Computed values

compound	symmetry	case	method	remark	result
reaction Ni(iPr-dad)2* → Ni(iPr-dad)* + iPr-dad* on Ni/Si-terminated NiSi(111) precovered with 7.8 Ni per nm²	-	1.54 nm² cell, iPr-dad: 1,4-diisopropyl-1,4-diazabutadiene	r²SCAN+rVV10//rev-vdW-DF2	the same calculation in rev-vdW-DF2 missed its lab check on clean surfaces' barriers; DFT didn't follow the whole path	activation energy from the adsorbed reactant 1.19 eV; transition-state energy referenced to the vapour-phase reactant -2.24 eV
RuAl	Pm$\bar{3}$m	N-O interstitial pair, CsCl type structure, 108-site supercell	r²SCAN	-	N–O distance in the lowest-energy configuration found 4.22 Å
cassiterite (SnO$_{2}$)	-	S incorporated on the O sublattice, net spin 1 μB at charge +5 and 0 μB at charge +4	DD-r²SCAN	one charge is never the lowest (negative U); the same atoms are lower as another defect; it has rearranged away from the named sites; an unsure charge correction	mass-weighted lattice relaxation ΔQ between the +5 and +4 charge states 7.49 amu^½ Å; largest atom displacement on changing charge state, +5/+4 0.57 Å
Cl transfer to the surface (SiCl$_{4}$* → SiCl$_{3}$* + Cl*) on the Si-terminated (112) slab of tetragonal WSi$_{2}$ with a preadsorbed N layer of 7.2 atoms nm⁻²	-	1.24 nm² cell	harmonic transition-state theory on optB88-vdW//rev-vdW-DF2	the same calculation in rev-vdW-DF2 missed its lab check on clean surfaces' barriers; the barrier may be too high, as the path starts above the reactants' lowest state; the saddle has no imaginary mode on a rigid slab; the surface itself rearranges; the layer rearranges into a higher form than its reference, and a lower one may exist	log₁₀ of the reaction probability per gas-surface collision at 300 °C, without blocking by the layer -9.1
gas-phase oxidative addition Rh(hfac)(CO)$_{2}$ + SiH$_{2}$Cl$_{2}$ -> RhH(SiHCl$_{2}$)(hfac)(CO)$_{2}$ (hfac = hexafluoroacetylacetonate)	-	hfac: hexafluoroacetylacetonate	ωB97X-D3(BJ)	-	product Si-H distance for the bond that was broken 2.60 Å; BO_Mayer(Si–H) of the broken bond in the product 0.04; r(Rh–Si) for the bond formed in the product 2.29 Å; MBO(Rh–Si) for the new bond in the product 0.98; r(Rh–H) for the bond formed in the product 1.54 Å; MBO(Rh–H) for the new bond in the product 0.90
β-Ga2O3	C2/m	Be on Ga's site next to interstitial Li, in its lowest form at each charge	HSEsol	not checked against measurements	relaxation volume in charge state 0 1.1 Å³; biaxial strain coefficient of the formation energy, (001) plane, tensile strain positive, charge state q = 0 0 meV/%; dE_f/dε (uniaxial stress ∥ [100], tensile ε > 0, q = 0) -90 meV/%
amorphous indium magnesium zinc oxide (In:Mg:Zn = 3:1:2 in atomic ratio) with interstitial hydrogen	-	mean over sites	DD-PBE0 + transition-state theory with r²SCAN prefactors	a learned potential made the glass; not checked against measurements	log10(k/s⁻¹) for the lowest-barrier proton transfer between O atoms at 100 °C, q = +1 6.4; log10(k/s⁻¹) for the lowest-barrier proton transfer between O atoms at 250 °C, q = +1 8.1; log10(k/s⁻¹) for the lowest-barrier proton transfer between O atoms at 400 °C, q = +1 9.1
non-crystalline In-Ga oxide of metal composition In:Ga = 1:1	-	O atom (bonded to 3 In and 1 Ga; 3.85 Å from the defect) at an O vacancy holding two H (charge 0; as two H on metals; the missing O was bonded to 2 In and 2 Ga; nearest metals Ga at 2.2 Å, Ga at 2.2 Å, In at 2.3 Å, In at 2.8 Å and In at 3.4 Å)	r²SCAN	such values missed their lab check; a learned potential made the glass	¹⁷O quadrupolar coupling constant C_Q 2.41 MHz; η$_{Q}$ 0.39
a free-standing (100) film of 6 cation layers cut from polar orthorhombic (Pca21) ZrO2	-	polar axis c, 1×2 cell, bare, doped with 1 Hf for Zr per 51 Å² cell, dopants in the outermost cation layer	LDA on r²SCAN+rVV10 geometries	not checked against measurements; the doped film is only metastable	solution energy (taking up monoclinic HfO2 and giving off monoclinic ZrO2) 0.110 eV per Hf; vacuum-level offset of the doped film minus that of the undoped film (dopant-side face relative to the opposite face) 0.04 eV
non-crystalline Ga-Zn oxide of metal composition Ga:Zn = 1:1	-	O atom (bonded to 2 Ga and 2 Zn at 1.85 to 2.21 Å), defect-free, quenched sample 7	r²SCAN	such values missed their lab check; a learned potential made the glass	¹⁷O quadrupolar coupling constant C_Q 3.77 MHz; η$_{Q}$ 0.16
clean β-Mo$_{2}$N(001) slab	-	ordered monolayer of the amine C6H7N (R-NH2 → RNH2*, R = phenyl), 3.69 molecules per nm², 2 per cell	optB88-vdW on rev-vdW-DF2 geometries	not checked against measurements; r2SCAN+rVV10's magnetism here may be an artefact; noisy by about 0.05 eV	bare-substrate work function 4.15 eV
Si$_{2}$H$_{6}$(ads) → 2 SiH$_{3}$(ads) on Mo(321) with 7.2 preadsorbed Cl atoms per nm²	-	1.11 nm² cell	r²SCAN+rVV10//rev-vdW-DF2	the same calculation in rev-vdW-DF2 missed its lab check on clean surfaces' barriers; the layer rearranges into a higher form than its reference, and a lower one may exist; only an estimate, as no saddle converged	reverse barrier height, E$_{b}$,rev, from products at infinite separation on the surface 3.31 eV; transition-state energy referenced to the vapour-phase reactant -0.95 eV